chalcopyrite GaCuSe$_2$(110) surface (I-42d, No. 122), 3.9-Å-thick slab; DFT-LDA; ionization potential: 5.76 eV
InScO$_3$(0001) surface (R-3, No. 148), 9.5-Å-thick slab; DFT-LDA; ionization potential: 6.75 eV
tetradymite-type Bi2SeTe2 (R-3m), sheet, 2 layers; r²SCAN; ionization potential: 5.37 eV
AlIn$_4$P$_3$Sb$_2$(11-20) surface (R3m, No. 160), 6.4-Å-thick slab; DFT-LDA; ionization potential: 5.20 eV
AlBN$_2$(010) surface (Cm, No. 8), 6.7-Å-thick slab; HSE06@PBE; ionization potential: 5.87 eV
BiSb3Se2Te4 (Pm), sheet, 2 layers; r2SCAN+D3(BJ) (remark: doubtful); ionization potential: 4.59 eV
CuPt-ordered Ga2PAs (R3m), (11-20) surface, 3.9 Å film; r²SCAN; ionization potential: 5.61 eV
TiZr$_3$Se$_8$ (Pmm2, No. 25), 2D form, 2 ML; PBE+D3(BJ) (remark: doubtful); ionization potential: 5.50 eV
chalcopyrite TlCuSe$_2$(110) surface, 6.2-Å-thick slab; WC; ionization potential: 5.14 eV
MgS$_2$(11-20) surface (R-3m, No. 166), 21.9-Å-thick slab; GGA-PBE; ionization potential: 5.15 eV
AlIn$_5$Te$_6$, 2D form; r²SCAN (remark: doubtful); ionization potential: 5.56 eV
ZrNCl (R-3m, No. 166), 2D form, 2 ML; rev-vdW-DF2; ionization potential: 6.77 eV
InTeI (P2$_1$/c, No. 14), 2D form, 2 ML; revPBE+D3(BJ); ionization potential: 5.77 eV
Hg$_4$MgS$_5$(100) surface (I-4m2, No. 119), 4.1-Å-thick slab; GGA-PBEsol; ionization potential: 5.64 eV
HfO$_2$(100) surface (P4$_2$/nmc, No. 137), 9.0-Å-thick slab; optB88-vdW; ionization potential: 5.23 eV
ZnCd$_2$HgO$_4$(11-20) surface (P3m1, No. 156), 8.7-Å-thick slab; GGA-PBEsol; ionization potential: 5.72 eV